DFT results

PtNiCu₂Al₆ [Cm, No. 8], Mn replacing Pt (Mn_Pt), 1 in 4 by r2SCAN meta-GGA => DOS near E_F (about ±0.4 eV) 0.237 states/eV per atom
Ga2TeS, Sn substituting for Ga (next to 1 Ga and 3 Te) in a sheet, 1 in 18 by HSEsol (remark: doubtful) => total spin magnetic moment of the cell 1 Bohr magnetons
ZrIn₃(100) [I4/mmm, No. 139], 8.4 Å film by r2SCAN+SOC => calculated band gap E_g 0.0 eV
Co₃C₂Se₂O₁₀ [C2/m, No. 12] by DFT (PBEsol) (remark: doubtful: the moment doesn't fit the electron count, so bands are partly filled on this k-mesh) => highest spin magnetic moment among all atomic sites 2.422 Bohr magnetons
Nb₄Pt [Fmmm, No. 69] by DFT (PBEsol) => volume 17 Å³ per atom
HfPdGe [Pnma, No. 62] by HSE06 hybrid DFT => calculated band gap E_g 0.0 eV
RuRh₄(10-11) [R-3m, No. 166], 4.6 Å film by OFR2 (remark: doubtful: it includes the strain energy of another functional's geometry) => specific surface energy 2.7 J/m^2
MgCoF₅ [C2/c, No. 15], Sb replacing Mg (Sb_Mg), 1 in 8 by r2SCAN+rVV10 (remark: not the ground state) => total spin magnetic moment of the cell 31 Bohr magnetons, highest spin magnetic moment among all atomic sites 3.161 Bohr magnetons
BaPdTe, (110) film, about 11 Å thick (on the ordered crystal's own axes), with Sr for the outermost Ba by r2SCAN meta-GGA => CBM depth below vacuum 3.0 eV
Al₂TeSe₄(101) [I4/m, No. 87], 9.7 Å film by r2SCAN meta-GGA => calculated band gap E_g 1.7 eV
In₅Te₆ [C2/m, No. 12], neutral Te monovacancy (V_Te) (site 2 of 2), 33-atom cell by r2SCAN meta-GGA => average nearest-neighbor outward relaxation at the defect site -0.085 Å, max. displacement of host atoms 1.384 Å
Ti₅Mo₃ [Pmm2, No. 25], neutral B at an interstitial site (Bᵢ), 32-atom cell by DFT-LDA => DOS near E_F (about ±0.4 eV) 1.331 states/eV per atom
LaTaSi3 [P63/mmc], (11-20) surface, 6.2 Å film by DFT (PBEsol) => DOS near E_F (about ±0.2 eV) 0.640 states/eV per atom
WMo₂Se₄Te₂, two-dimensional (2D) nanosheet by revTPSS (remark: doubtful) => CBM depth below vacuum 4.2 eV
Zr₈Cu(100) [I4/mmm, No. 139], 18.9 Å film by PET-OMat-S (machine-learned potential) => specific surface energy 1.7 J/m^2
NbVO₅(010) [P2₁/m, No. 11], 9.2 Å film by HISS => E_vac − E_VBM 8.3 eV
Hf₂ZrC₂ [R-3m, No. 166], Nb replacing Zr (Nb_Zr), 1 in 7 by DFT (PBEsol) => DOS near E_F (about ±0.4 eV) 0.483 states/eV per atom
MgNi [P6₃/mmc, No. 194], neutral Mg on the Ni site (Mg_Ni), 36-atom cell, Ni-rich by MACE-MPA-0 (machine-learned potential) => formation energy E_f 1.0 eV
TaCl₃Br [Immm, No. 71], neutral Br self-interstitial (Brᵢ), 30-atom cell by rVV10 => total spin magnetic moment of the cell 1 Bohr magnetons, highest spin magnetic moment among all atomic sites 0.274 Bohr magnetons
Cs2K2OsO4 [C2/m], (010) surface, 9.6 Å film by HSE06 hybrid DFT => CBM depth below vacuum 2.0 eV
GeHfO₃ [R3m, No. 160], Zr replacing Hf (Zr_Hf), 1 in 9 by B3LYP => calculated max. energy gap near E_F 5.242 eV, calculated gap between the highest occupied and lowest unoccupied levels 5.242 eV
YScAl₂O₆ [Pmn2₁, No. 31] by rMS-RPBEl (remark: doubtful: it includes the strain energy of another functional's geometry) => E_form -3.2 eV/atom
Sc₃Cu₂AgSe₆ [P-31m, No. 162] by DFT (PBEsol) => VRH shear modulus G 30.19 GPa, VRH-averaged elastic modulus E 80.76 GPa, highest zone-center phonon frequency of the computed cell 271.2 1/cm, isotropic Poisson ratio (VRH) 0.337, v_L (polycrystal) 4.510 km/s, S-wave velocity of the polycrystalline material 2.235 km/s
SrPd₃CuB [P6/mmm, No. 191], In replacing Pd (In_Pd), 1 in 18 by HSE06 hybrid DFT => DOS near E_F (about ±0.4 eV) 0.291 states/eV per atom
ordered W₀.₂₅Mo₀.₇₅ [P2/m, No. 10], Mn replacing W (Mn_W), 1 in 8 by r2SCAN meta-GGA => a-axis lattice constant 2.730 Å, lattice constant b 4.454 Å, cell length c 5.226 Å, mean dopant-site bond length (CN = 8) 2.746 Å, ΔV_atom/V_atom -0.392 %
MgScS₂ [R-3m, No. 166] by mBEEF (remark: doubtful: it includes the strain energy of another functional's geometry) => E_form -1.7 eV/atom
Rb2NaInF6 [Fm-3m], Mg substituting for Na, 1 in 4 by WC => calculated max. energy gap near E_F 4.947 eV, calculated gap between the highest occupied and lowest unoccupied levels 0.000 eV
zincblende AlP, Pd replacing Al (Pd_Al), 1 in 27 by r2SCAN meta-GGA (remark: doubtful) => substitutional energy 2.7 eV
TaNiCu(11-20) [P-6m2, No. 187], 4.1 Å film by rMS-RPBEl => DOS near E_F (about ±0.2 eV) 0.973 states/eV per atom
Cu12Al3Ag [C2/m] by r2SCAN meta-GGA => volume 12 Å³ per atom
PdNiAu₆(100) [I4/mmm, No. 139], 4.0 Å film by DFT (PBEsol) => E_vac − E_F 5.5 eV
Zr₃Nb₂CN₄ [Cm, No. 8], W replacing Nb (W_Nb) (next to 3 C and 3 N), 1 in 6 by r2SCAN meta-GGA => a-axis lattice constant 5.545 Å, lattice constant b 3.200 Å, cell length c 13.21 Å, mean dopant-site bond length (CN = 6) 2.222 Å, ΔV_atom/V_atom -0.383 %